anatase TiO2 with 4 interstitial H and 1 Ti vacancy in 16 formula units, lowest-energy configuration found, zero stress | DFT-LDA (remark: the same calculation in r2SCAN+rVV10 missed its lab check; these methods wrongly put other TiO2 phases below rutile) | ΔE$_{tot}$ w.r.t. the rutile-type phase -34.1 meV per formula unit
anatase TiO2 with 2 Bi for Ti and 1 O vacancy in 12 formula units, lowest arrangement found, stress-free | DFT-LDA (remark: the same calculation in r2SCAN+rVV10 missed its lab check; the rutile cell is partly reconstructed; the rutile cell can't hold a distortion that may lower it; the anatase cell is partly reconstructed; these methods wrongly put other TiO2 phases below rutile) | ΔE$_{tot}$ w.r.t. the rutile-type phase -70.7 meV per formula unit
bismuth- and fluorine-doped TiO$_2$ anatase (1 Bi in place of titanium and 1 F in place of oxygen in 8 formula units), lowest-energy configuration found, zero stress | DFT-LDA (remark: the same calculation in r2SCAN+rVV10 missed its lab check; these methods wrongly put other TiO2 phases below rutile) | ΔE$_{tot}$ w.r.t. the rutile-type phase -71.5 meV per formula unit
zinc- and fluorine-doped TiO$_2$ anatase (1 Zn in place of titanium and 2 F in place of oxygen in 8 formula units), lowest-energy configuration found, zero stress | HSE06 on r2SCAN+rVV10 geometries (remark: the same calculation in r2SCAN+rVV10 missed its lab check; these methods wrongly put other TiO2 phases below rutile) | ΔE$_{tot}$ w.r.t. the rutile-type phase -15.9 meV per formula unit
TiO$_2$:Ga,Sb (α-PbO$_2$ type, 4 Ga_Ti + 4 Sb_Ti per 8 f.u.), lowest-energy configuration found, zero stress | DFT-LDA (remark: the same calculation in r2SCAN+rVV10 missed its lab check; these methods wrongly put other TiO2 phases below rutile; the α-PbO2-type cell's phonons weren't tested) | ΔE$_{tot}$ w.r.t. the rutile-type phase 30.9 meV per formula unit
α-PbO$_2$-structured TiO$_2$ with 2 La replacing Ti and 1 vacant O site for every 8 formula units, lowest-energy configuration found, zero stress | GGA-PBEsol (remark: the same calculation in r2SCAN+rVV10 missed its lab check; the rutile cell is probably only metastable; the rutile cell is partly reconstructed; the α-PbO2-type cell is probably only metastable; the α-PbO2-type cell is partly reconstructed; these methods wrongly put other TiO2 phases below rutile; the α-PbO2-type cell's phonons weren't tested) | ΔE$_{tot}$ w.r.t. the rutile-type phase -132.0 meV per formula unit
TiO$_2$:Ba,Ta (α-PbO$_2$ type, 1 Ba_Ti + 2 Ta_Ti per 8 f.u.), lowest-energy configuration found, zero stress | GGA-PBEsol (remark: the same calculation in r2SCAN+rVV10 missed its lab check; the rutile cell is probably only metastable; the rutile cell is partly reconstructed; the α-PbO2-type cell is partly reconstructed; these methods wrongly put other TiO2 phases below rutile; the α-PbO2-type cell's phonons weren't tested) | ΔE$_{tot}$ w.r.t. the rutile-type phase -78.8 meV per formula unit
Ba-doped anatase TiO$_2$ with 1 Ba substituting for Ti and 1 oxygen vacancy per 12 formula units, lowest-energy configuration found, zero stress | HSE06 on r2SCAN+rVV10 geometries (remark: the same calculation in r2SCAN+rVV10 missed its lab check; the rutile cell is probably only metastable; the rutile cell is partly reconstructed; the rutile cell can't hold a distortion that may lower it; the anatase cell is partly reconstructed; these methods wrongly put other TiO2 phases below rutile) | ΔE$_{tot}$ w.r.t. the rutile-type phase -199.7 meV per formula unit
beryllium- and fluorine-doped TiO$_2$ anatase (1 Be in place of titanium and 2 F in place of oxygen in 8 formula units), lowest-energy configuration found, zero stress | DFT-LDA (remark: the same calculation in r2SCAN+rVV10 missed its lab check; these methods wrongly put other TiO2 phases below rutile) | ΔE$_{tot}$ w.r.t. the rutile-type phase 11.5 meV per formula unit
brookite TiO2 with 4 In for Ti and 2 O vacancies in 8 formula units, lowest-energy configuration found, zero stress | r2SCAN+rVV10 (remark: this method missed its lab check; the rutile cell is probably only metastable; the brookite cell is probably only metastable; the brookite cell is partly reconstructed; these methods wrongly put other TiO2 phases below rutile; the brookite cell's phonons weren't tested) | ΔE$_{tot}$ w.r.t. the rutile-type phase -162.8 meV per formula unit
α-PbO2-type TiO2 with 2 Mg for Ti and 2 O vacancies in 8 formula units, lowest-energy configuration found, zero stress | r2SCAN+rVV10 (remark: this method missed its lab check; the rutile cell is probably only metastable; the α-PbO2-type cell is probably only metastable; the α-PbO2-type cell is partly reconstructed; these methods wrongly put other TiO2 phases below rutile; the α-PbO2-type cell's phonons weren't tested) | ΔE$_{tot}$ w.r.t. the rutile-type phase -70.6 meV per formula unit
Pb-doped anatase TiO$_2$ with 1 Pb substituting for Ti and 1 oxygen vacancy per 12 formula units, lowest-energy configuration found, zero stress | GGA-PBEsol (remark: the same calculation in r2SCAN+rVV10 missed its lab check; the rutile cell is partly reconstructed; the rutile cell can't hold a distortion that may lower it; the anatase cell is partly reconstructed; these methods wrongly put other TiO2 phases below rutile) | ΔE$_{tot}$ w.r.t. the rutile-type phase -98.5 meV per formula unit
anatase TiO2 with 1 Bi for Ti and 1 Ta for Ti in 8 formula units, lowest arrangement found, stress-free | DFT-LDA (remark: the same calculation in r2SCAN+rVV10 missed its lab check; these methods wrongly put other TiO2 phases below rutile) | ΔE$_{tot}$ w.r.t. the rutile-type phase -53.6 meV per formula unit
α-PbO2-type TiO2 with 2 Al for Ti and 2 F for O in 8 formula units, lowest arrangement found, stress-free | r2SCAN+rVV10 (remark: this method missed its lab check; these methods wrongly put other TiO2 phases below rutile; the α-PbO2-type cell's phonons weren't tested) | ΔE$_{tot}$ w.r.t. the rutile-type phase 6.6 meV per formula unit
anatase TiO2 with 3 Ce for Ti in 8 formula units, one quasi-random cell, stress-free | GGA-PBEsol (remark: the same calculation in r2SCAN+rVV10 missed its lab check; the anatase cell is probably only metastable; the anatase cell is partly reconstructed; functionals give different forms of the anatase cell; these methods wrongly put other TiO2 phases below rutile) | ΔE$_{tot}$ w.r.t. the rutile-type phase -21.8 meV per formula unit
anatase-phase TiO$_2$ with 1 N substituted for O and 1 H inserted interstitially in a cell of 8 formula units, lowest-energy configuration found, zero stress | HSE06 on r2SCAN+rVV10 geometries (remark: the same calculation in r2SCAN+rVV10 missed its lab check; these methods wrongly put other TiO2 phases below rutile) | ΔE$_{tot}$ w.r.t. the rutile-type phase -97.2 meV per formula unit
anatase TiO2 with 2 Al for Ti and 1 O vacancy in 24 formula units, lowest arrangement found, stress-free | r2SCAN+rVV10 (remark: this method missed its lab check; these methods wrongly put other TiO2 phases below rutile) | ΔE$_{tot}$ w.r.t. the rutile-type phase -2.9 meV per formula unit
TiO$_2$:Si (α-PbO$_2$ structure, 3 Si_Ti in the 8-f.u. cell), single SQS, relaxed to zero stress | DFT-LDA (remark: the same calculation in r2SCAN+rVV10 missed its lab check; these methods wrongly put other TiO2 phases below rutile; the α-PbO2-type cell's phonons weren't tested) | ΔE$_{tot}$ w.r.t. the rutile-type phase 18.4 meV per formula unit
Si-alloyed anatase TiO$_2$ with 4 Si on the Ti sublattice per 8 formula units, single SQS, relaxed to zero stress | GGA-PBEsol (remark: the same calculation in r2SCAN+rVV10 missed its lab check; these methods wrongly put other TiO2 phases below rutile) | ΔE$_{tot}$ w.r.t. the rutile-type phase 17.6 meV per formula unit
anatase TiO$_2$:La,P (1 La and 1 P at Ti sites, 8-formula-unit cell), lowest-energy configuration found, zero stress | GGA-PBEsol (remark: the same calculation in r2SCAN+rVV10 missed its lab check; the rutile cell is partly reconstructed; the anatase cell is probably only metastable; the anatase cell is partly reconstructed; these methods wrongly put other TiO2 phases below rutile) | ΔE$_{tot}$ w.r.t. the rutile-type phase -48.1 meV per formula unit
Zn-doped anatase TiO$_2$ with 1 Zn substituting for Ti and 1 oxygen vacancy per 16 formula units, lowest-energy configuration found, zero stress | DFT-LDA (remark: the same calculation in r2SCAN+rVV10 missed its lab check; these methods wrongly put other TiO2 phases below rutile) | ΔE$_{tot}$ w.r.t. the rutile-type phase 5.5 meV per formula unit
TiO$_2$:Al,Sb (α-PbO$_2$ type, 1 Al_Ti + 1 Sb_Ti per 8 f.u.), lowest-energy configuration found, zero stress | GGA-PBEsol (remark: the same calculation in r2SCAN+rVV10 missed its lab check; these methods wrongly put other TiO2 phases below rutile; the α-PbO2-type cell's phonons weren't tested) | ΔE$_{tot}$ w.r.t. the rutile-type phase -3.2 meV per formula unit
α-PbO2-type TiO2 with 2 N for O and 1 O vacancy in 16 formula units, lowest-energy configuration found, zero stress | r2SCAN+rVV10 (remark: this method missed its lab check; these methods wrongly put other TiO2 phases below rutile; the α-PbO2-type cell's phonons weren't tested) | ΔE$_{tot}$ w.r.t. the rutile-type phase -6.5 meV per formula unit
anatase TiO$_2$ supercell of 16 formula units containing 4 Ta substituted for Ti and 1 Ti vacancy, lowest-energy configuration found, zero stress | GGA-PBEsol (remark: the same calculation in r2SCAN+rVV10 missed its lab check; the rutile cell can't hold a distortion that may lower it; these methods wrongly put other TiO2 phases below rutile) | ΔE$_{tot}$ w.r.t. the rutile-type phase -29.3 meV per formula unit